Calculated properties

1. ordered In0.8Al0.2As0.6Sb0.4 in Cm: PET-MAD-S 1.6 (machine-learned potential) volume 29.6 Å³ per atom
2. B2NP in P-4m2, (100) surface plane, slab thickness = 7.2 Å: DFT (r2SCAN) surface energy 1.37 J/m²
3. Pb6SSe2Te3 in P3m1, In_Pb center (site 1 of 6), 1-in-18 replacement: DFT (PBEsol) (remark: doubtful) net spin moment of the cell 0.328 μB, largest spin moment on one atom 0.070 μB
4. intermetallic Sr2Pt3NiAl4 in C222, La_Sr center, 1-in-6 replacement: DFT (r2SCAN) substitution energy -0.64 eV
5. intermetallic La2Pd2Au3 in C2/m: PET-OMAD-S (machine-learned potential) lowest optical phonon at the zone centre (negative if imaginary) 39.51 cm⁻¹
6. copper(II) tetracyanoborate (CuB2C8N8), P_N center (site 1 of 3) in a sheet, 1-in-8 replacement: hybrid DFT (HSE06) (remark: doubtful) electron affinity 4.02 eV
7. copper antimonide Cu5Sb in C2/m: r2SCAN+SOC (remark: doubtful: it includes the strain energy of another functional's geometry) formation energy 0.09 eV per atom
8. Ga6P2As3Sb in Pm, Pb substituting for Ga (next to 1 As and 3 P), 1 in 12: DFT (r2SCAN) substitution energy 1.77 eV
9. intermetallic IrCu2Al9 in P4/mmm: DFT (r2SCAN) lattice constant a 3.870 Å, lattice constant c 11.65 Å
10. intermetallic AuInSn in F-43m, (110) surface plane, slab thickness = 9.3 Å: SCAN+rVV10 density of states within about 0.2 eV of the Fermi level 0.285 states/eV per atom
11. hafnium zirconium oxide Hf5ZrO6 in P-6: SCAN+rVV10 volume 12.2 Å³ per atom
12. intermetallic ScHfIrCo in F-43m, (110) surface plane, slab thickness = 4.5 Å: DFT (r2SCAN) mean distance to the nearest neighbour 2.598 Å, distance between the film's outermost nuclei 2.525 Å, shortest distance between two atoms 2.575 Å